r²SCAN run on (110) TiTaW2 surface (space group F-43m), thickness t = 11.2 Å finished: work function Φ = 4.7 eV
PBEsol run on (100) TaWN surface (space group P4/nmm), thickness t = 9.2 Å finished: average DOS within approximately ±0.2 eV of the Fermi level = 0.518 states/eV per atom
r²SCAN run on Hf5In3 (space group Cmmm), neutral B interstitial, 32-atom cell, Hf-rich finished: energy of formation = -0.6 eV
HSEsol run on (100) Na2InGaSe4 surface (space group I-4), thickness t = 13.4 Å finished: calculated direct gap E_g,dir = 2.224 eV
r2SCAN+rVV10 run on Ag3CuF8 (space group R-3m), neutral Cu-on-Ag antisite, 24-atom cell finished: total spin moment per cell = 0.000 μ_B, largest local magnetic moment (spin contribution) = 1.090 μ_B
PBEsol run on CdHg2Zn2Te5 (space group I-4m2) finished: ΔH_f = -0.3 eV per atom
HSE06 run on Al2B3N5 (space group Imm2), Ga substituting for B (site 2 of 2), 16.7% Ga finished: calculated largest spacing between adjacent energy levels near the Fermi level = 4.324 eV, calculated highest occupied to lowest unoccupied eigenvalue gap = 4.324 eV
r²SCAN run on Mg3RuPd2Sn3 (space group P-62m), Ga-on-Sn substitution, substituted fraction x = 1/9 finished: substitutional energy = -0.1 eV